Calculated properties

The (O_i–O_i) defect complex in monoclinic InGaZnO4 in P2/m (with its cations ordered, net spin 1 μB at charge +1 and 0 μB at charge 0) was studied in r2SCAN meta-GGA (remark: one charge is never the lowest (negative U); the pair isn't bound at some charges; one vibration describes it poorly; one charge would lose its carrier to a band; such values missed their lab check), where its energy of the effective phonon mode at charge +1, 1D configuration coordinate for the +1/0 transition equals 21 meV, its electron–phonon coupling strength (Huang–Rhys factor) in charge state 0, from the geometry of charge state +1 equals 33, its energy of the effective phonon mode at charge 0, 1D configuration coordinate for the +1/0 transition equals 32 meV and its emission linewidth at 0 K for electron capture by the +1 charge state equals 0.38 eV.

One N2 molecule in borosilicate glass with four B to 15 Si (modelled as Si30B8O72) (at one cell's lowest site, centred 3.16 Å from the nearest atom of the undisturbed glass, closest contact N to O 3.08 Å) was studied in PBE0-D3(BJ) on r2SCAN+rVV10 geometries (remark: not checked against measurements; the glass is a bond-switching model), where its solution energy E_sol (gas-phase reference, negative = bound) equals -0.29 eV.

Within HSE06-D3(BJ)//r2SCAN+rVV10, the reaction Ga(CH3)2* + H* → GaCH3* + CH4(g) (elimination from an adsorbed fragment; the group's CH3 leaves with the other site's H, and its Ga atom bonds to that site) at two bonded surface atoms (Si-Ga(CH3)2 and Si-H) on otherwise hydrogen-terminated Si(110) surface (1.25 nm² cell) (remark: its k-points omit Γ, so the gap may be too wide) is found to have a theoretical thin-slab band gap with surface states for the starting surface of 2.48 eV, a slab HOMO energy vs. vacuum before reaction of -5.36 eV, a slab LUMO energy relative to vacuum before the reaction step of -2.88 eV, a theoretical gap between the highest occupied and lowest unoccupied levels of the thin slab at the transition state (surface states included) of 2.27 eV, a theoretical thin-slab band gap with surface states for the product surface after any gaseous product has desorbed of 2.27 eV and a highest occupied level of the slab relative to the vacuum level after the reaction and removal of any gaseous product of -4.95 eV.

One H2 molecule in amorphous Ta3N5 (at one cell's bottleneck, in a ring of 4 Ta and 4 N atoms, centred 1.98 Å from the nearest atom of the undisturbed glass, closest contact H to N 1.89 Å) was studied in transition-state theory on r2SCAN+rVV10 (remark: not checked against measurements; a learned potential made the glass; for the intact gas, which may also react with the glass; uncertain by an order of magnitude or more; a real film may be far more permeable), where its log_10 of the 25 °C dilute-gas permeability through that cell, expressed in mol s⁻¹ m⁻¹ Pa⁻¹ equals -49.4, its log_10 of the 200 °C dilute-gas permeability through that cell, expressed in mol s⁻¹ m⁻¹ Pa⁻¹ equals -36.2 and its log_10 of the 400 °C dilute-gas permeability through that cell, expressed in mol s⁻¹ m⁻¹ Pa⁻¹ equals -29.5.

solid Pt(C9H12F6NO2)2 (C9H12F6NO2 has SMILES COCCN=C(C)CC([O-])(C(F)(F)F)C(F)(F)F) (molecular crystal, space group P-1, 1 formula unit per primitive cell, hypothetical packing copied from the Pd analogue) was studied in r2SCAN+rVV10//rev-vdW-DF2 (remark: the same calculation in rev-vdW-DF2 missed its lab check on differences between like compounds), where its magnitude of the static lattice energy (vibrations neglected) equals 187.4 kJ mol⁻¹ and its enthalpy of sublimation at 298 K equals 181.6 kJ mol⁻¹.

The band of the Si-O stretch of OH bonded to Si (mixed with the motion of the slab's own bonds; one mode per cell) at the reacting site after the step O-HfBr3* + H2S → O-HfBr2(SH)* + HBr (earlier: HfBr4 binds at O-H and loses Br as HBr) on OH-terminated α-cristobalite SiO2(101) with 4.9 single Si-OH groups per nm² (1.6 nm² cell) was studied in r2SCAN+rVV10 (remark: not checked against measurements; the product may have lower forms), where its per-cell infrared absorption intensity for light polarized normal to the surface equals 51 km/mol.

Within r2SCAN+rVV10//rev-vdW-DF2, the reaction Hf(cyclo[CCHCHCHCH])(Cp)* → Hf(Cp)* + cyclo[CCHCHCHCH]* on Si-terminated HfSi(210) (axes b < c < a) (remark: the same calculation in rev-vdW-DF2 missed its lab check) is found to have an energy barrier for the surface reaction from the adsorbed initial state of 1.05 eV.

Within r2SCAN + T-matrix, the point defect Pt_i in 4H-SiC in P63mc (4H polytype, neutral) (remark: not checked against measurements) is found to have a lowest resonance frequency in phonon scattering from the phase shifts, including broad resonances of 2.8 THz.

Within transition-state theory on r2SCAN+rVV10, a single iridium adatom on iridium (111) with a quarter-monolayer carbon coverage (remark: not checked against measurements; the search for paths was incomplete; a lower route may have been missed; the added element's arrangement is assumed) is found to have a Γ_hop per path in the easiest direction at 25 °C of 8.3e-18 s⁻¹, a Γ_hop per path in the easiest direction at 100 °C of 8e-12 s⁻¹, a Γ_hop per path in the easiest direction at 250 °C of 5.3e-05 s⁻¹ and a Γ_hop per path in the easiest direction at 400 °C of 0.32 s⁻¹.

Within HSE06 hybrid DFT, the (Li_Ga–In_Ga) defect complex in GaN (charge 0, spin 1, about C1 symmetry, nucleus: Ga with 4 N at 1.92 to 1.95 Å, 1.95 Å from the atom with the most spin) (remark: the isotropic part lacks core polarization) is found to have an A_iso(⁶⁹Ga) of -52.5 MHz and a b(⁶⁹Ga) (axial hf term, A∥ = a + 2b) of 0.82 MHz.

An In atom (bonded to 6 O; 3.21 Å from the defect) at interstitial H (charge -1; as a hydroxyl; nearest metals In at 2.6 Å, In at 2.7 Å, In at 2.8 Å, Zn at 3.2 Å and In at 3.2 Å) in amorphous mixed oxide of indium, gallium and zinc in the atomic proportions 4:1:1 was studied in r2SCAN meta-GGA (remark: not checked against measurements; a learned potential made the glass; it may ionize in a larger cell; metals trap two of the electrons, and in HSE06 such forms are almost never as stable as charge +1; without the cell's charged background, about 0.2 eV higher per unit of positive charge; with the core hole its sign may differ), where its initial-state chemical shift of the In 1s binding energy from its mean in the defect-free film equals -0.56 eV and its defect-induced initial-state shift in the In 1s binding energy of the same atom equals -0.13 eV.

Within r2SCAN meta-GGA, an O atom (bonded to 1 In and 2 Ga; 3.18 Å from the defect) at interstitial H (charge +1; as a hydroxyl; nearest metals Ga at 2.3 Å, In at 2.6 Å, Ga at 2.7 Å, In at 2.9 Å and In at 2.9 Å) in a-InGaO (In:Ga = 1:5) (remark: such values missed their lab check; a learned potential made the glass) is found to have a C_Q(¹⁷O) of 5.36 MHz and an EFG asymmetry parameter η of 0.45.

The point defect Co_La in hexagonal La2O3 (charge 0, spin 2, about Cs symmetry, nucleus: La with 7 O at 2.33 to 2.76 Å, 3.34 Å from the atom with the most spin, mean of 2 alike) was studied in PBEsol on HSE06 geometries (remark: hardly checked against measurements for such a metal; the isotropic part lacks core polarization), where its isotropic part of the ¹³⁹La hyperfine tensor equals 9.31 MHz and its b(¹³⁹La) (A∥ = a_iso + 2b) equals 1.73 MHz.

An O atom (bonded to 2 Zr at 2.17 to 2.28 Å, 1 Hf at 2.21 Å and 1 La at 2.54 Å; bonded to the added La; 4.0 Å into the orthorhombic Hf0.5Zr0.5O2 from the electrode's outer plane that the polarization points towards) at La on Hf's site (2.4 Å into the orthorhombic Hf0.5Zr0.5O2 from the electrode's outer plane that the polarization points towards) in a stack of orthorhombic Hf0.5Zr0.5O2 between W(001) electrodes was studied in r2SCAN ΔSCF (remark: atoms' shifts narrowly missed their lab check; one small model of the interface; the shift's zero is unsure by a few tenths of an eV), where its chemical shift of the O 1s line relative to its mean in defect-free orthorhombic Hf0.5Zr0.5O2 3 to 5.5 Å from the metal equals -0.20 eV.

the dissociation of adsorbed CHCCC to adsorbed CCCC and H on Sc/Si-terminated ScSi(010) (unit cell with c < a < b) was studied in harmonic transition-state theory on r2SCAN+rVV10//rev-vdW-DF2 (remark: the same calculation in rev-vdW-DF2 missed its lab check on barriers), where its log10 of the forward rate constant in s⁻¹ at 200 °C equals 0.6, its log10 of the forward rate constant in s⁻¹ at 300 °C equals 2.8, its log10 of the forward rate constant in s⁻¹ at 400 °C equals 4.3 and its log10 of the reverse reaction rate per site in s⁻¹ at unit coverages and 300 °C equals 2.4.

the aqueous conversion of [Pb(C3H2O4)(OH)(H2O)2]⁻ (distorted seesaw, singlet, ligand bound by 1 carboxyl O) to [Pb(C3H2O4)(OH)(H2O)]⁻ (trigonal pyramidal, singlet, ligand bound by 1 carboxyl O) (balanced by liquid water; ligand, in any protonation state: malonate) was studied in r2SCAN-D4/SMD//B3LYP-D4 with no outer waters (remark: not checked against measurements), where its Gibbs energy change under standard-state conditions at 25 °C equals 5.4 kJ mol⁻¹.

Within G₀W₀@r2SCAN + r2SCAN relaxation energies, Se on F's site in rutile MgF2 in P42/mnm (remark: an unsure finite-size correction; the host's gap may be too narrow; not converged with the cell's size; not checked against measurements) is found to have a (2+/3+) triple donor level above the valence band of 4.39 eV.

A surface Ni atom (bonded to H and 4 Si, and to Si of the adsorbate; 0.2 Å above the adsorbate-free surface's top heavy atom) beside intact adsorbed SiH3(NEt2) on clean (010)-oriented NiSi surface (Pnma convention, b shorter than a and c) (coverage 0.89 per nm²) was studied in r2SCAN+rVV10 (remark: the thin slab distorts; the surface is metastable, as it has a lower form), where its bond length d(Ni-H) equals 1.58 Å, its length of the shortest nickel–silicon bond equals 2.25 Å, its maximum bond distance r_max(Ni–Si) equals 2.40 Å and its Ni–Si bond length to the adsorbate equals 2.21 Å.

Within LDA on r2SCAN+rVV10 geometries, a shorted capacitor of polar (Pca21) Hf0.5Zr0.5O2 (001) between O-ended IrO2(100) electrodes (8 cation planes thick, ordered alloy, rutile IrO2 strained to fit the film, abrupt single-domain model, polarization counted from cubic fluorite, with 1/2 O removed and 1/2 F added for each outermost cation at its top interface, polarized away from the top interface) (remark: not checked against measurements; the reference film became distorted at an interface) is found to have a change in electron barrier height at the top interface relative to the stoichiometric interface of -0.74 eV.

interstitial hydrogen in amorphous indium gallium zinc oxide (In:Ga:Zn = 5:1:6) (162-atom sample no. 2) was studied in HSE06 + transition-state theory with r2SCAN prefactors (remark: a learned potential made the glass; the activation energy is too high, to judge by measurements), where its log10 of the diffusion prefactor in cm²/s (charge +1, 100 to 400 °C) equals -2.2.

Within HISS, interstitial-type O defect near the boundary of non-crystalline Al2O3 on non-crystalline InGa3Zn2O8 (2.2 Å into the amorphous InGa3Zn2O8 from interface 1, bonded to 1 Al + 1 In + 1 Zn at charge +2, bonded to 2 Al + 1 Ga + 1 Zn at charge -2) (remark: one site in one model; one charge is only metastable; the glass itself may hold the carrier; includes a wider rearrangement of the stack; not converged with the cell's size; its depth differs with its charge; the same calculation in HSE06 missed its lab check) is found to have a (0/-1) charge transition level above the VBM of amorphous InGa3Zn2O8 of 3.95 eV.

One triplet O2 molecule in glassy Na2Si2O5 (at one cell's lowest site, centred 2.54 Å from the nearest atom of the undisturbed glass, closest contact O to Na 2.42 Å, at rest) was studied in r2SCAN+rVV10 (remark: a learned potential made the glass; the search can miss sites where the gas takes an electron or reacts), where its net Bader charge on the molecule equals -0.09 e, its ratio of the molecule's spin magnetic moment to its gas-phase value equals 0.97, its guest molecule bond length equals 1.231 Å, its maximum displacement d_max of any glass atom equals 0.14 Å and its glass deformation energy E_def equals 0.05 eV.

Within DD-r2SCAN, the point defect Ag_Zn in zincblende ZnS in F-43m (net spin 2 μB at charge +1 and 1 μB at charge 0) (remark: such values missed their lab check) is found to have a vertical emission energy for radiative electron capture at charge state +1 of 3.52 eV and a vertical optical transition energy for hole ionization at q = +1 of 0.41 eV.

the aqueous oxidation of the Ge-Ge bond of GeH(GeH3)2-GeH3 (a cluster model of germanium) by H2O2 (3 further explicit waters, etchant at 1 mol/L, one-step oxidation) was studied in r2SCAN-D4/SMD//B3LYP-D4 (remark: this method missed its lab check; another saddle is lower in this method; ωB97M-V's barriers for Ge and SiGe are far above those from measured etch rates), where its Gibbs free energy barrier at 25 °C (largest rise from the reactants or any preceding minimum) equals 139.7 kJ mol⁻¹ and its common logarithm of the transition-state theory (TST) rate per bond per second in 1 molar etchant at 25 °C equals -11.7.